Crystal  Space group  Theory  Remark  Longitudinal wave velocity of the polycrystalline aggregate [km/s]  Shear sound speed (polycrystalline) [km/s]  θ_D from the mean sound velocity [K]
Hf-Zr-Nb-Mo compound Hf2ZrNb6Mo3  No. 65  DFT-PBEsol  -  4.790  2.182  280.3
Nb-W-Mo compound Nb2WMo3  No. 35  DFT-PBEsol  -  5.811  2.968  392.5
W-Mo-Mn compound WMo2Mn  No. 216  MACE-MPA-0 (machine-learned potential)  -  5.684  2.935  397.4
RbCu2AgTeSe  No. 8  DFT (LDA)  -  2.629  1.478  162.1
La4SeS3Cl4  Pm  DFT-HSE06  -  4.482  2.416  277.7
In2Al3GaP4Sb2  Cm  DFT-PBEsol  -  5.084  2.806  320.0
InGa3Al2P6  Pmm2  DFT-PBEsol  -  6.221  3.526  422.8
BSbO4  No. 216  DFT-PBEsol  -  7.277  2.743  350.7
In6PSb4As  No. 5  DFT-PBEsol  -  3.736  2.019  211.9
Ir-Cd compound IrCd2  No. 225  MACE-MPA-0 (machine-learned potential)  -  3.426  1.461  175.4
MgGa2TeSe3  No. 1  DFT-r2SCAN  -  3.679  2.073  227.9
La-Au-Ga-Al compound LaAuGaAl2  No. 44  DFT-PBEsol  -  4.533  2.500  304.1
Co3NiV2Si6 (cobalt nickel vanadium silicide)  No. 42  DFT-PBEsol  -  7.544  3.988  566.8
Ca3InO (calcium indium oxide)  No. 221  SevenNet-0 (machine-learned potential)  -  5.040  2.890  335.8
ZrAgIn  F-43m  DFT (LDA)  -  4.645  2.404  288.8
Ti8CN  No. 225  HISS  -  7.703  3.979  544.3
Ba2AgAs (barium silver arsenide)  No. 225  DFT-PBEsol  -  3.291  1.911  200.9
Hf2Zr4B3C  No. 5  DFT-PBEsol  doubtful: it relaxed to a cell whose proportions differ from the given one's by over 8%  5.691  3.245  425.3
zinc-blende MgSe  No. 216  DFT-PBEsol  -  4.545  2.139  241.5
Mo-W-Al compound Mo2WAl  No. 225  PET-OMAD-S (machine-learned potential)  -  5.117  2.086  283.9
Cu2HgBrCl2I  No. 1  DFT-PBEsol  -  2.385  1.201  134.4
Ca-Ag compound Ca3Ag2  No. 71  DFT-PBEsol  -  3.612  1.843  202.5
SrCaAuAs  F-43m  MACE-MPA-0 (machine-learned potential)  -  3.174  1.689  189.2
Hf-Ti-Mn-Ru compound HfTiMnRu  No. 99  DFT-PBEsol  -  5.386  2.838  385.9
BeCdGeS3O  P1  DFT-PBEsol  -  4.929  2.632  331.9
V7Ge (vanadium germanide)  No. 200  MACE-MPA-0 (machine-learned potential)  -  5.766  3.078  431.6
Sc2TeSe  No. 187  DFT-PBEsol  -  4.999  2.837  334.6
Mo2SiGe  No. 38  DFT-PBEsol  -  6.415  3.479  473.7
Pd5PtGe3  Amm2  DFT-PBEsol  -  4.598  2.002  273.9
Ba-Sr-Ag-Bi compound BaSrAgBi  No. 216  AM05  -  2.913  1.690  172.9
In3AlGa2Sb6 (indium aluminum gallium antimonide)  No. 157  PET-MAD-S 1.6 (machine-learned potential)  -  3.787  2.111  220.4
Pd8TeS  No. 81  DFT-PBEsol  -  4.554  1.987  267.8